{"formula": "bare β-Si3N4(0001)", "case": "C atom (in C12H9Co2O6; bonded to 3 H and C; one of 3 alike) of reacted dicobalt hexacarbonyl tert-butylacetylene (split into C12H9Co2O6 (on N and Si) and H (on N)), coverage 0.67 per nm²", "xc": "PBEsol ΔSCF on r2SCAN+rVV10 geometries", "remark": "not checked against measurements; the surface is metastable, as it has a lower form; other products may be lower", "core-level C 1s binding-energy shift (relative to C bonded to 3 H and C in gaseous CCTBA) [eV]": -0.64}
{"formula": "Mo(110) with half a monolayer of O adsorbed at three-fold hollows in a (2×1) pattern", "case": "C atom (in C13H17HfO; bonded to 3 H and C; 4.8 Å above the adsorbate-free surface's top heavy atom) of reacted Hf(MeCp)2Me(OMe) (split into C13H17HfO (on Mo and O) and CH3 (on Mo)), coverage 0.55 per nm²", "xc": "PBEsol ΔSCF on r2SCAN+rVV10 geometries", "remark": "not checked against measurements; other products may be lower; the hole is probably overscreened in this small cell; a charge-transfer final state, so the main line may lie higher", "core-level C 1s binding-energy shift (relative to C bonded to 3 H and C in gaseous Hf(MeCp)2Me(OMe), after adding the adsorbate-free surface's work function) [eV]": 0.54}
{"formula": "amorphous SiO₂ with a surface fluorine density of 4.1 nm⁻²", "case": "C atom (bonded to H and 2 N; C-N 1.32 to 1.33 Å) of intact adsorbed 1,2,4-triazole, coverage 0.69 per nm²", "xc": "PBEsol ΔSCF on r2SCAN+rVV10 geometries", "remark": "not checked against measurements; one small patch, and a learned potential made the glass; the surface is metastable, as it has a lower form", "core-level C 1s binding-energy shift (relative to C bonded to H and 2 N in gaseous triazole, 1.32 and 1.34 Å from its heavy neighbours) [eV]": 0.83}
{"formula": "gaseous 1,3-cyclohexadiene (chd)", "case": "C atom (bonded to H and 2 C; C-C 1.34 to 1.50 Å; one of 2 alike), isolated molecule", "xc": "all-electron r2SCAN ΔSCF on r2SCAN+rVV10 geometries", "C 1s BE shift from C with 4 bonded H neighbors in CH₄ vapor [eV]": -0.92}
{"formula": "hydroxylated anatase TiO2(001), with 4.7 terminal OH per nm²", "case": "C atom (in C4H13N2OTi; bonded to 3 H and N; one of 4 alike) of the adsorbed product of the step O-Ti(NMe2)3* + H2O → O-Ti(NMe2)2(OH)* + HNMe2 (earlier: Ti(NMe2)4 binds at O-H and loses NMe2 as HNMe2), coverage 0.78 per nm²", "xc": "HSE06 ΔSCF on r2SCAN+rVV10 geometries", "remark": "not checked against measurements; the real surface's full reconstruction is left out; the product may have lower forms", "C 1s core-level shift referenced to C with 3 H neighbours and one N neighbour in Ti(NMe2)4 vapour, averaged over 8 such atoms [eV]": -0.03}
{"formula": "Ir(111), with a quarter layer of O in fcc hollows (2×2)", "case": "C atom (bonded to H, 2 C and Ru; one of 7 alike) of intact adsorbed Ru(EtCp)2, coverage 0.98 per nm²", "xc": "PBEsol ΔSCF on r2SCAN+rVV10 geometries", "remark": "not checked against measurements; partly dissociated, with a bond stretched by over 18%; the hole is probably overscreened in this small cell", "core-level C 1s binding-energy shift (relative to C bonded to H, 2 C and Ru in gaseous Ru(EtCp)2, a mean over 7 such atoms, after adding the adsorbate-free surface's work function) [eV]": 0.87}
{"formula": "clean silicon (111) surface with its 2×2 adatom–rest-atom reconstruction", "case": "C atom (bonded to H and 2 C; C-C 1.34 to 1.48 Å; one of 2 alike) of intact adsorbed aniline, coverage 0.65 per nm²", "xc": "r2SCAN ΔSCF on r2SCAN+rVV10 geometries", "remark": "not checked against measurements; the real surface's full reconstruction is left out; less sure, as electrons probably drifted into a level that the hole pulls down", "C 1s XPS chemical shift vs. C bonded to H and 2 C in gaseous aniline, mean of 2 such atoms [eV]": -1.04, "final-state (screening) part of the C 1s shift (relative to C bonded to H and 2 C in gaseous aniline, a mean over 2 such atoms) [eV]": -2.02}
{"formula": "pristine MgO(100)", "case": "C atom (bonded to O and 2 C) of intact adsorbed hexafluoroacetylacetone (enol), coverage 0.71 per nm²", "xc": "PBEsol ΔSCF on r2SCAN+rVV10 geometries", "remark": "not checked against measurements; at best metastable, as a reacted form is lower; a bond of the surface opens; less sure, as electrons probably drifted into a level that the hole pulls down", "XPS chemical shift of C 1s referenced to C bound to O and 2 C in gaseous Hhfac, with bond lengths to heavy atoms of 1.31, 1.36 and 1.52 Å [eV]": -3.03}
{"formula": "NH₂/NH₃-terminated AlN(0001) (3:1, one adsorbate on each top Al atom)", "case": "C atom (bonded to 2 H, C and Al; one of 3 alike) of intact adsorbed AlEt3, coverage 1.00 per nm²", "xc": "PBEsol ΔSCF on r2SCAN+rVV10 geometries", "remark": "not checked against measurements; the slab has an unscreened polarization field", "C 1s binding energy shift relative to C bonded to 2 H, C and Al in gas-phase triethylaluminum [eV]": -2.29}
{"formula": "bare β-Ga2O3(010)", "case": "C atom (in C6H18HfN3; bonded to 3 H and N; 2.4 Å above the adsorbate-free surface's top heavy atom) of the adsorbed product of the step Hf(NMe2)4 → Hf(NMe2)3* + NMe2*, coverage 0.73 per nm²", "xc": "PBEsol ΔSCF on r2SCAN+rVV10 geometries", "remark": "not checked against measurements; the surface is metastable, as it has a lower form; the product may have lower forms", "carbon 1s core-electron binding-energy shift relative to C bonded to 3 H and N in gaseous Hf(NMe2)4, averaged over 8 such atoms [eV]": 0.27}
{"formula": "hydroxylated monoclinic ZrO2(-111), with 4.5 bridging OH per nm²", "case": "C atom (in C3H9NOZr; bonded to 2 H, N and C) of the adsorbed product of the step (O)2Zr(NEtMe)2* + H2O → (O)2Zr(NEtMe)(OH)* + HNEtMe (earlier: Zr(NEtMe)4 binds at O-H and loses NEtMe as HNEtMe, then the grafted group loses NEtMe as HNEtMe to another O-H), coverage 0.75 per nm²", "xc": "r2SCAN ΔSCF on r2SCAN+rVV10 geometries", "remark": "not checked against measurements; the product may have lower forms", "ΔEB(C 1s) relative to gas-phase tetrakis(ethylmethylamino)zirconium (C bonded to 2 H, N and C) [eV]": -0.47, "initial-state part of the C 1s shift (relative to C bonded to 2 H, N and C in gaseous Zr(NEtMe)4) [eV]": 0.25, "final-state (screening) part of the C 1s shift (relative to C bonded to 2 H, N and C in gaseous Zr(NEtMe)4) [eV]": -0.72}
{"formula": "α-Al₂O₃ (0001) (hydroxylated, bridging OH: 15.3 nm⁻²)", "case": "C atom (bonded to H, O and 2 C; one of 3 alike) of intact adsorbed Al(OiPr)3, coverage 0.73 per nm²", "xc": "r2SCAN ΔSCF on r2SCAN+rVV10 geometries", "remark": "not checked against measurements", "core-level C 1s binding-energy shift (relative to C bonded to H, O and 2 C in gaseous Al(OiPr)3) [eV]": -1.06, "initial-state part of the C 1s shift (relative to C bonded to H, O and 2 C in gaseous Al(OiPr)3) [eV]": -0.27, "final-state (screening) part of the C 1s shift (relative to C bonded to H, O and 2 C in gaseous Al(OiPr)3) [eV]": -0.79}
{"formula": "monoclinic hafnium oxide", "case": "(C(O)–W(Hf)) defect complex, charge +2, on the O site with 3 Hf at 2.04 to 2.14 Å, atom: C with 1 O at 1.48 Å, 1 W at 1.88 Å and 1 Hf at 2.33 Å, part of the defect", "xc": "r2SCAN ΔSCF", "remark": "such values missed their lab check", "C 1s BE shift referenced to the C_i defect with charge +4 [eV]": -7.75, "initial-state C 1s binding-energy shift with respect to the C interstitial with charge +4 [eV]": -6.29, "final-state component of the C 1s CLS (vs. C_i with q = +4) [eV]": -1.46}
{"formula": "clean Al(111)", "case": "C atom (in C3NiO3; bonded to O and Ni; one of 3 alike) of the adsorbed product of the step Ni(CO)4 → Ni(CO)3* + CO*, coverage 0.91 per nm²", "xc": "PBEsol ΔSCF on r2SCAN+rVV10 geometries", "remark": "not checked against measurements; the product may have lower forms", "C 1s BE shift (adsorbate-free surface WF added, ref. C bound to O and Ni in Ni(CO)₄ gas) [eV]": -3.41}
{"formula": "Ru(0001)-p(2×2)-O (θ = 1/4, hcp sites)", "case": "C atom (bonded to 3 C and N; one of 2 alike) of intact adsorbed Mo(NtBu)2(NMe2)2, coverage 0.57 per nm²", "xc": "PBEsol ΔSCF on r2SCAN+rVV10 geometries", "remark": "not checked against measurements", "core-level C 1s binding-energy shift (relative to C bonded to N and 3 C in gaseous Mo(NtBu)2(NMe2)2, after adding the adsorbate-free surface's work function) [eV]": 0.00}
{"formula": "wurtzite ZnO(101̄0) bearing 11.9 F per nm² after fluorination", "case": "C atom (in C5H7O2; bonded to 3 H and C; one of 2 alike) of reacted acetylacetone (enol) (split into C5H7O2 (on Zn) and H (on O)), coverage 0.75 per nm²", "xc": "HSE06 ΔSCF on r2SCAN+rVV10 geometries", "remark": "not checked against measurements; the surface is metastable, as it has a lower form; other products may be lower", "C 1s binding energy shift referenced to gas-phase 2,4-pentanedione (C bonded to 3 H and C), mean over 2 such atoms [eV]": -0.03}